{"compound": "the reaction CH3C* → CH2C* + H* on Al/Co-terminated CoAl(110)", "method": "harmonic transition-state theory on r²SCAN+rVV10//rev-vdW-DF2", "remark": "the same calculation in rev-vdW-DF2 missed its lab check on barriers; the slab's lower magnetic state isn't used", "log10 of the forward rate constant in s⁻¹ (200 °C)": 7.2, "log10 of the forward rate constant in s⁻¹ (300 °C)": 8.1, "log10 of the forward rate constant in s⁻¹ (400 °C)": 8.7, "log10 of the backward rate constant in s⁻¹ (300 °C, per site at unit coverages)": 4.7}
{"compound": "loss of one H atom from adsorbed CH2CHCHCH2O to the Rh(211) surface, leaving CH2CHCHCHO* and H*", "method": "harmonic transition-state theory on RPBE//rev-vdW-DF2", "log10 of the forward rate constant in s⁻¹ (200 °C)": 10.0, "log10 of the forward rate constant in s⁻¹ (300 °C)": 10.5, "log10 of the forward rate constant in s⁻¹ (400 °C)": 10.9, "log10 of the backward rate constant in s⁻¹ (300 °C, per site at unit coverages)": 1.7}